DFT results

When CrRh8Pt2 (C2/m) is calculated with DFT-r2SCAN, the E_form is -0.08 eV/atom.
We ran DFT-r2SCAN on La₈Mg₂Zn (C2/m, #12) and found that its E_form is -0.07 eV/atom.
When Y₄Ga₃Si (Pmm2, #25) is calculated with DFT-r2SCAN, the E_form is -0.81 eV/atom.
When Rb₂MgBe₂Se₄ (C2/m, #12) is calculated with DFT-r2SCAN, the E_form is -1.22 eV/atom.
When RaLaCuTe₃ (Cmcm, #63) is calculated with r2SCAN+rVV10, the E_form is -1.50 eV/atom.
We ran DFT-r2SCAN on SrCuScTeS₂ (Cmcm, #63) and found that its E_form is -1.61 eV/atom.
We ran DFT-r2SCAN on ScMgZn17 (R3m) and found that its E_form is -0.12 eV/atom.
When Fe₁₃Ge₃ (Amm2, #38) is calculated with DFT-r2SCAN, the E_form is -0.01 eV/atom.